Simulation summary

monoclinic CaAu(SeO$_{3}$)$_{2}$ (C2/c) by r2SCAN -> unsigned on-site spin magnetic moment (Au, w/ SOC) 0.46 Bohr magnetons
hexagonal YMgSn (P$\bar{6}$2m) by r2SCAN -> unsigned on-site spin magnetic moment (Y, w/ SOC) 0.28 Bohr magnetons, total spin magnetic moment with spin-orbit coupling 0.86 μB per formula unit
monoclinic LiUI$_{4}$ (C2/m) by r2SCAN+rVV10 -> unsigned on-site spin magnetic moment (U, w/ SOC) 2.70 Bohr magnetons
monoclinic Cs$_{3}$ThPu$_{2}$Se$_{6}$ (C2/m) by r2SCAN+rVV10 -> unsigned on-site spin magnetic moment (Pu, w/ SOC) 4.94 Bohr magnetons, total spin magnetic moment with spin-orbit coupling 10.70 μB per formula unit
cubic Sc$_{6}$Sn$_{2}$O (Fm$\bar{3}$m) by r2SCAN -> unsigned on-site spin magnetic moment (Sc, w/ SOC) 0.35 Bohr magnetons, total spin magnetic moment with spin-orbit coupling 4.62 μB per formula unit
EuAcCl4 (C2/c) by r2SCAN+rVV10 -> unsigned on-site spin magnetic moment (Eu, w/ SOC) 6.89 Bohr magnetons, total spin magnetic moment with spin-orbit coupling 7.14 μB per formula unit
Ca2TaVO6 (P21/c) by r2SCAN+U -> unsigned on-site spin magnetic moment (V, w/ SOC) 1.49 Bohr magnetons
rhombohedral RbIn$_{2}$PuI$_{6}$ (R3) by r2SCAN+U -> unsigned on-site spin magnetic moment (Pu, w/ SOC) 4.77 Bohr magnetons, total spin magnetic moment with spin-orbit coupling 4.86 μB per formula unit
monoclinic RbNpF$_{5}$ (C2/c) by r2SCAN -> unsigned on-site spin magnetic moment (Np, w/ SOC) 2.40 Bohr magnetons
rhombohedral SrUN$_{2}$ (R$\bar{3}$m) by r2SCAN -> unsigned on-site spin magnetic moment (U, w/ SOC) 1.27 Bohr magnetons
Na2UNp2S6 (C2/m) by r2SCAN+rVV10 -> unsigned on-site spin magnetic moment (U, w/ SOC) 1.94 Bohr magnetons, unsigned on-site spin magnetic moment (Np, w/ SOC) 3.40 Bohr magnetons, total spin magnetic moment with spin-orbit coupling 9.63 μB per formula unit
FrVP2S7 (C2) by r2SCAN+rVV10 -> unsigned on-site spin magnetic moment (V, w/ SOC) 1.69 Bohr magnetons